Crystal & Symmetry & Case & Method & Remark & Result \\
\hline
Hf2NbTe6 & C2/m & - & HSE06+D3(BJ) & - & DOS near E$_F$ (about ±0.2 eV) 0.380 states/eV per atom \\
HfPd$_5$Al$_4$ & P4/mmm, #123 & - & HSE & - & DOS near E$_F$ (about ±0.2 eV) 0.379 states/eV per atom \\
MoTlOF$_2$ & P4/mmm, #123 & - & GGA-PBEsol & - & DOS near E$_F$ (about ±0.2 eV) 0.567 states/eV per atom; spin polarization ratio near the Fermi energy -8.47 % \\
Mn3Ga4 & Immm & - & GGA-PBEsol & - & DOS near E$_F$ (about ±0.2 eV) 0.682 states/eV per atom; spin polarization ratio near the Fermi energy -25.96 %; largest on-site spin moment 2.832 μB \\
TiNbV$_2$N$_4$ & P4/mmm, #123 & (110) biaxial strain, ε = -2% & r²SCAN & - & DOS near E$_F$ (about ±0.2 eV) 0.681 states/eV per atom; strain energy 18.21 meV atom⁻¹; direction-averaged in-plane stress σ$_{ip}$ (positive for tension) -16.31 GPa \\
LaPt$_3$ & Pm-3m, #221 & - & rSCAN & - & DOS near E$_F$ (about ±0.2 eV) 0.548 states/eV per atom; mean magnitude of the group velocity on the Fermi surface 4.696 10⁵ m/s \\
IrCu$_4$Ag & P3m1, #156 & [11-20] axis strained uniaxially by +1% & HSE & doubtful: the average over energy may be far from the value at the Fermi level itself, and can even change the other way & DOS near E$_F$ (about ±0.2 eV) 0.376 states/eV per atom \\
PbNb$_2$S$_6$ & P-31m, #162 & lattice parameters set to PbRu$_2$S$_6$ values & r²SCAN & - & DOS near E$_F$ (about ±0.2 eV) 0.517 states/eV per atom \\
CoPt$_7$ & Fm-3m, #225 & (001) biaxial strain, ε = -2% & HSE & - & DOS near E$_F$ (about ±0.2 eV) 0.508 states/eV per atom; spin polarization ratio near the Fermi energy -12.38 %; largest on-site spin moment 2.512 μB \\
ReW2S6 & Cm & - & rev-vdW-DF2 & - & DOS near E$_F$ (about ±0.2 eV) 0.529 states/eV per atom \\
Ta$_5$Mo$_2$ & R-3m, #166 & - & WC & - & DOS near E$_F$ (about ±0.2 eV) 0.985 states/eV per atom \\
V$_2$MoO$_6$ & P-31m, #162 & - & r2SCAN+SOC & - & DOS near E$_F$ (about ±0.2 eV) 0.270 states/eV per atom; largest on-site spin moment 1.459 μB; magnitude of the largest atomic orbital magnetic moment 0.058 μB \\
PtZrMoSe6 & P3m1 & - & MGGAC & - & DOS near E$_F$ (about ±0.2 eV) 0.213 states/eV per atom \\
Ta$_5$Cr$_2$ & R-3m, #166 & biaxially strained by +1.5% in the (0001) plane, cell otherwise fixed & GGA-PBEsol & - & DOS near E$_F$ (about ±0.2 eV) 1.099 states/eV per atom; strain energy 9.950 meV atom⁻¹; direction-averaged in-plane stress σ$_{ip}$ (positive for tension) 6.769 GPa \\
Rb$_2$AgF$_5$ & P4/mmm, #123 & [100] axis strained uniaxially by -1.5% & v2-sregTM & - & DOS near E$_F$ (about ±0.2 eV) 0.626 states/eV per atom \\
NpPd$_2$Si$_2$ & I4/mmm, #139 & (110) biaxial strain, ε = +1.2% & r2SCAN-L & not the ground state & DOS near E$_F$ (about ±0.2 eV) 0.859 states/eV per atom; spin polarization ratio near the Fermi energy 23.77 %; largest on-site spin moment 3.643 μB \\